Calculated properties

compound & case & theory & remark & result \\
\hline
OH-terminated α-cristobalite SiO2(101) with 4.9 single Si-OH groups per nm² & band of the Hf-O stretch of OH bonded to Hf (mixed with the bend of OH bonded to Hf; the 3rd highest in wavenumber of 3 such; 2 modes per cell) at the reacting site before the step Hf-O-H* + ZnEt2 → Hf-O-ZnEt* + C2H6 (earlier: HfCl4 binds at O-H and loses Cl as HCl, then H2O replaces the grafted group's Cl with OH, releasing HCl (three times)), slab model with a cell area of 1.6 nm² & rev-vdW-DF2 & not checked against measurements & out-of-plane IR intensity per cell 5.9 km/mol \\
(0001) surface of β-Si3N4 bearing 6.0 NH2 and 6.0 NH per square nanometer & band of the Hf-N stretch of NH bonded to Hf and N (mixed with the rock of NH2 bonded to Hf and Si; one mode per cell) at the reacting site after the step N-HfCl3* + N2H4 → N-HfCl2(NHNH2)* + HCl (earlier: HfCl4 binds at N-H and loses Cl as HCl), slab model with a cell area of 1.5 nm² & PBEsol & not checked against measurements; the product may have lower forms; less sure, as it couples to atoms that were held; rough, from few k-points & IR intensity per cell summed over both in-plane directions 130 km/mol \\